{"formula": "(110) AlCe surface", "sg": "#63", "case": "8.6 Å thin film", "xc": "PBEsol", "vacuum work function [eV]": 3.01}
{"formula": "(110) Ti3NSe surface", "sg": "#63", "case": "9.2 Å thin film", "xc": "r²SCAN", "vacuum work function [eV]": 3.58}
{"formula": "(11-20) Cu2PdSc4Mg surface", "sg": "#166", "case": "9.3 Å thin film", "xc": "LDA", "vacuum work function [eV]": 3.11}
{"formula": "(11-20) IrV2C surface", "sg": "#194", "case": "7.1 Å thin film", "xc": "HSE06", "vacuum work function [eV]": 4.14}
{"formula": "Al3Ta2", "case": "(100) thin film, film thickness ~9 Å", "xc": "r²SCAN", "vacuum work function [eV]": 4.26}
{"formula": "(010) Ag2FeLa5 surface", "sg": "#55", "case": "18.3 Å thin film", "xc": "HISS+SOC", "vacuum work function [eV]": 3.05}
{"formula": "TaWS3Se", "sg": "Cm", "case": "sheet, 2 layers", "xc": "rVV10", "remark": "doubtful", "vacuum work function [eV]": 5.95}
{"formula": "(001) PtScMg surface", "sg": "#62", "case": "12.4 Å thin film", "xc": "r²SCAN", "vacuum work function [eV]": 3.39}
{"formula": "(100) Ga3Fe7 surface", "sg": "#12", "case": "12.7 Å thin film", "xc": "r²SCAN", "vacuum work function [eV]": 4.26}
{"formula": "(100) BiZrSc surface", "sg": "#129", "case": "10.6 Å thin film", "xc": "r2SCAN+SOC", "vacuum work function [eV]": 3.70}
{"formula": "TiSe", "case": "(11-20) film, about 8 Å thick, with Te for the outermost Se", "xc": "HSE06", "remark": "doubtful: this k-mesh is coarse for a metal", "vacuum work function [eV]": 4.06}
{"formula": "(101) triuranium silicide surface", "sg": "#140", "case": "4.8 Å thin film", "xc": "HSE03", "vacuum work function [eV]": 3.59}
{"formula": "(110) GaPtZrLi surface", "sg": "#216", "case": "11.1 Å thin film", "xc": "r²SCAN", "vacuum work function [eV]": 3.22}
{"formula": "(010) NiCa2 surface", "sg": "#62", "case": "5.9 Å thin film", "xc": "PBEsol", "vacuum work function [eV]": 2.82}
{"formula": "(100) Au6RhZr2 surface", "sg": "#12", "case": "12.0 Å thin film", "xc": "HSE12s", "vacuum work function [eV]": 4.35}
{"formula": "InZnAu4Sr", "case": "(100) thin film, film thickness ~7 Å", "xc": "HSE06", "vacuum work function [eV]": 4.23}